crystal & space group & case & theory & remark & result \\
\hline
cubic CuS4Ti2 & - & reaction: anode_Li & the RPA on a reaction (on r2SCAN's orbitals) & - & mean voltage with Li down to 0.05 V by the RPA 1.25 V \\
Ba6Ga4O15Y2 & P2/c, #13 & - & DD-r2SCANH with spin-orbit coupling & - & excess of the least direct gap over the band gap by DD-r2SCANH 0.00 eV \\
Mn2VO3(PO4) & Cm & - & the RPA on the spins' coupling (on r2SCAN+U's orbitals) & too small to rank the orders & lead of parallel spins by the RPA -2 meV per magnetic atom \\
Sc2CuSi2 & C2/m & - & DFT (r2SCAN) & - & shear modulus 75 GPa; Young's modulus 184 GPa \\
MnO5V2 & Cmcm, #63 & - & r2SCAN+U & - & calculated least direct gap 1.06 eV \\
Ga4Mn5Zn & P4/mmm, #123 & - & PBEsol+DMFT at 600 K with a fixed double counting, paramagnetic & - & paramagnet's gap by DMFT 0.0 eV; largest instantaneous local moment along one axis by DMFT 3.29 μB; paramagnet's largest lasting local moment along one axis by DMFT 3.03 μB \\
Cu3NbO4 & I-42m, #121 & - & DFT (r2SCAN) & - & density 5.84 g/cm³; energy above competing phases 203 meV/atom; cohesive energy 5.02 eV/atom \\
alpha-GeTa3 & - & (210) facet & DFT (r2SCAN) & - & surface energy 2.47 J/m2 \\
Ba4FeTaO8 & Cmmm & - & r2SCAN+U & - & volume 15.8 Å³/atom \\
MoO6Y2 & P4_2/mnm, #136 & - & DFT (r2SCAN) & - & energy of formation -3.08 eV/atom \\
Fe17Mn12 & Fmm2, #42 & (010) facet & DFT (r2SCAN) & - & work function 4.17 eV \\
AsMgNa & P4/nmm, #129 & - & DFT (r2SCAN) & - & shear modulus 23 GPa; Young's modulus 57 GPa \\
P2Se3 & C2/m, #12 & - & r2SCAN+rVV10 & - & calculated band gap 0.14 eV \\
rhombohedral Ir3Te8 & - & - & r2SCAN+rVV10 & - & net moment 0.00 μB/atom \\
Ra4Hf3O10 & I4/mmm & - & hybrid DFT (HSE06) & - & calculated band gap 5.21 eV \\
rhombohedral BaCN2 & - & (10-10) facet & DFT (r2SCAN) & - & surface energy 0.24 J/m2 \\
Hf3Ni7 & P-1, #2 & (11-1) facet, spin-unpolarized & DFT (r2SCAN) & - & surface energy 2.42 J/m2 \\
B31 NiSi & - & (001) facet, spin-unpolarized & DFT (r2SCAN) & - & surface energy 1.91 J/m2 \\
Al9Fe3Y & C2/m, #12 & - & DFT (r2SCAN) & - & shear modulus 85 GPa; Young's modulus 203 GPa \\
AlF4Rb & P4/mbm, #127 & - & DFT (r2SCAN) & - & shear modulus 36 GPa; Young's modulus 88 GPa \\
Al10MgO16 & R3m, #160 & - & DFT (r2SCAN) & - & volume 9.3 Å³/atom \\
BaO4Sc2 & C2/c, #15 & - & DFT (r2SCAN) & - & shear modulus 66 GPa; Young's modulus 169 GPa \\
Co2MnSi & Imm2, #44 & (010) facet & DFT (r2SCAN) & - & work function 4.55 eV \\
Pb4SnTe5 & R-3m, #166 & - & r2SCAN+rVV10 & - & density 7.81 g/cm³; energy above competing phases 3 meV/atom; cohesive energy 3.29 eV/atom \\